Computed values

FeNi5P in P4/mmm by hybrid DFT (HSE06) → total magnetic moment per atom 0.7 μB/atom
Pd3Cu2In(010) surface in Cmmm, d_slab = 6.2 Å by DFT (r2SCAN) → work function φ 4.7 eV
MnCoPt6 in P4/mmm, neutral Co_{Pt} (next to 4 Co and 8 Pt), 32 atoms per supercell, pure elements as reference by DFT (PBEsol) (remark: not the ground state) → defect formation energy 0.1 eV
anti-ThCr2Si2-type La2BiO2 by DFT (PBEsol) → average DOS within approximately ±0.4 eV of the Fermi level 0.160 states/eV per atom
Zr2Mo3Si4 in P2_1/c by hybrid DFT (HSE06) → calculated VBM–CBM gap 0.0 eV
Ca2ZnN2(100) surface in I4/mmm, d_slab = 3.6 Å by DFT-LDA → EA 1.4 eV
V2CrPd in Ama2 by PBEsol+DMFT → max. long-lived d moment (PM state) 0.963 μB, largest instantaneous d-shell magnetic moment 2.284 μB, quasiparticle mass enhancement 1/Z 1.595
copper(I) tetracyanoborate in P-43m, Ir_{Cu}, 1 out of 4 by DD-RSH-CAM → calculated largest eigenvalue gap in the neighborhood of the Fermi level 5.574 eV, calculated energy gap between occupied and unoccupied states 5.574 eV
InGa2AlSb4 in Amm2, neutral V_{Sb} (next to 1 Al, 2 Ga and 1 In), 32 atoms per supercell, pure elements as reference by OFR2 (remark: doubtful: it includes the strain energy of another functional's geometry) → defect formation energy 2.7 eV
9R Li in R-3m, (0001) surface, 22.3 Å film by TASK (remark: doubtful: the run may have ended in a false, metastable or unconverged electronic or spin state) → work function φ 3.0 eV; vs experiment: Li (bcc, Im-3m): work function 2.93 eV (298 K)
In8P2As3Sb3 in Cm by DFT (PBEsol) → calculated energy gap between occupied and unoccupied states 0.000 eV
Hf4O in Fdd2, (110) surface, 14.9 Å film by DFT (r2SCAN) → work function φ 3.4 eV
SbTaO4 in Pnna, N_{O} (2-fold site), N doping level: 6.25% by DFT (PBEsol) → calculated energy gap between occupied and unoccupied states 0.188 eV
Cs2PdS2(100) surface in Cmc2_1, d_slab = 7.4 Å by DFT (PBEsol) → EA 1.9 eV
Cs5HF4(110) surface in I4/m, d_slab = 13.4 Å by r2SCAN+D3(BJ)-ATM+SOC (remark: doubtful) → calculated lowest direct bandgap 3.509 eV
TiMnFe2Ir2Al2 in P-4m2, neutral Fe_{Al} (site 2 of 2), supercell of 32 atoms by DFT (r2SCAN) (remark: doubtful) → average DOS within approximately ±0.4 eV of the Fermi level 0.494 states/eV per atom, spin polarization near the Fermi level -29.32 %, total magnetic moment per cell 34.73 μB, maximum atom-resolved spin moment 3.640 μB
HfWTi2O8 in C2, neutral Hf_{Ti}, 36 atoms per supercell, pure elements as reference by DFT (r2SCAN) → defect formation energy -1.0 eV
NiTl2OsO6 in Fm-3m by PBEsol+U (remark: not the ground state) → maximum atom-resolved spin moment 1.749 μB
EuHfS3 in Pnma by DFT (r2SCAN) → total magnetic moment per atom 1.4 μB/atom
WGeSi in Fmm2, Ga_{Si} (site 2 of 3), 1 out of 12 by DFT (PBEsol) (remark: doubtful: it relaxed to a cell whose proportions differ from the given one's by over 8%) → average DOS within approximately ±0.4 eV of the Fermi level 0.227 states/eV per atom
delafossite copper aluminum oxide in R-3m, Ni_{Al}, 1 out of 7 by DFT (r2SCAN) → ΔE_sub 5.3 eV
Cs2PdH2(001) surface in Pnnm, d_slab = 13.6 Å by DFT (r2SCAN) → EA 1.0 eV
Y4ZrSi3 in P-31m, Nb substituting for Zr, 1 in 4 by optPBE-vdW → average DOS within approximately ±0.4 eV of the Fermi level 0.763 states/eV per atom
LiBa2AlS4 in P2_1/m by hybrid DFT (HSE06) → calculated lowest direct bandgap 3.366 eV
La2PdGa in P4/mmm by PET-OMat-S (machine-learned potential) (remark: without LO-TO splitting) → highest optical phonon frequency at Γ 113 1/cm
Zr4Al in I4/m by vdW-DF3-opt1 → average DOS within approximately ±0.2 eV of the Fermi level 1.270 states/eV per atom
NiCdF6 in R-3, neutral Ni interstitial, 32-atom cell by DFT (PBEsol) → calculated largest eigenvalue gap in the neighborhood of the Fermi level 0.291 eV, calculated energy gap between occupied and unoccupied states 0.000 eV
Ag2HgSiS3Se in Cm, Al_{Si}, 1 out of 4 by DFT (r2SCAN) → calculated largest eigenvalue gap in the neighborhood of the Fermi level 0.791 eV, calculated energy gap between occupied and unoccupied states 0.000 eV
NbPt6Ni2, thin (100)-oriented layer, about 11 Å thick, orientation given in the ordered crystal's axes, with palladium in place of the outermost platinum by hybrid DFT (HSE06) → average DOS within approximately ±0.2 eV of the Fermi level 0.578 states/eV per atom
InAl2N3(010) surface in Cc, d_slab = 4.9 Å by DFT (PBEsol) → EA 4.1 eV
Zr3PtNi2Zn3 in P-62m, (10-10) surface, 12.0 Å film by PBEsol+DMFT → calculated VBM–CBM gap 0.0 eV
Cu2ZnIn2Se2S3 in Cm by DFT (r2SCAN) → alloy formation enthalpy from the Cm parent compounds Cu2ZnIn2Se5 and Cu2ZnIn2S5 6.987 meV per atom